First-principles data

Formula; Symmetry; Functional; D_calc [g/cm³]; Energy of cohesion [eV per atom]
RbOH·2H2O; I4mm; DFT (r2SCAN); 2.62; 3.53